Simulation summary

crystal, method, remark, result
4H-SiC channel with an a-Al0.5Ta0.5O1.71N0.19 dielectric, r2SCAN with hybrid band edges, a learned potential made the glass; this method failed a lab check: barrier for electrons, conduction band lineup (Al0.5Ta0.5O1.71N0.19 measured from 4H-SiC) 0.246 eV
Ru(0001) on Nb2O5(111) (B-type pentoxide structure), r2SCAN+rVV10, this method failed a lab check: a work of adhesion's change between two substrates, work of interfacial separation per unit area 1.62 J m-2; interfacial work of adhesion (bounded above by 2γ of the metal) 1.62 J m-2; contact angle θ 120 degrees
orthorhombic CaTiO3(001)/tetragonal MgF2(100), r2SCAN+rVV10 with HSE06 band edges, -, valence band lineup (CaTiO3 measured from MgF2) 2.37 eV; conduction band lineup (CaTiO3 measured from MgF2) -3.34 eV
orthorhombic SrGa2Te4(010)/hexagonal InN(10-10), r2SCAN+rVV10 with HSE06 band edges, -, valence band lineup (SrGa2Te4 measured from InN) 0.554 eV; conduction band lineup (SrGa2Te4 measured from InN) 0.716 eV